Computed values

Formula; Symmetry; System; Functional; Remark; Result
CrPt5; Cm, no. 8; -; DFT-PBEsol; -; "density 19.44 g/cm³; mean distance to the nearest neighbour 2.656 Å; lattice constant a 10.32 Å; lattice constant b 2.730 Å; lattice constant c 6.503 Å; β of the conventional cell 106.8 °"
Sc2AlSi2; C2/m, no. 12; Sb_Si defect, 1 out of 12; DFT-r2SCAN; -; density of states within about 0.4 eV of the Fermi level 0.417 states/eV per atom
Fe3Co4NiB4; Cmm2; Mn substituting for Fe (next to 4 B, 8 Co, 1 Fe and 2 Ni), 1 in 9; DFT-r2SCAN; -; "lattice constant a 4.152 Å; lattice constant b 7.210 Å; lattice constant c 7.072 Å; mean distance from the doped site to its 15 nearest neighbours 2.478 Å; change in volume per atom 0.410 %"
SrNi2Sb2; P4/nmm; neutral Sr vacancy, 30-atom cell, from the pure elements; DFT-PBEsol; -; formation energy 3.50 eV
Ca2Sc2AlSe6; C2/m, no. 12; -; DFT-HSE06; -; volume 24.2 Å³ per atom
NaLiSeO4; I-4, no. 82; N_O defect, 6.25% N doping; DFT-HSE06; -; "calculated widest gap near the Fermi level 3.043 eV; calculated gap between filled and empty levels 3.043 eV; net spin moment of the cell 1 μB; largest spin moment on one atom 0.586 μB"
ordered Sn0.3Ge0.1Si0.6; Cm, no. 8; Bi_Si defect (site 3 of 6), 1 out of 18; DFT-PBEsol; doubtful; "net spin moment of the cell 0.227 μB; largest spin moment on one atom 0.023 μB"
Ga2AlTe3; C2/m, no. 12; -; SevenNet-l3i5+D3(BJ) (machine-learned potential); -; volume 29.7 Å³ per atom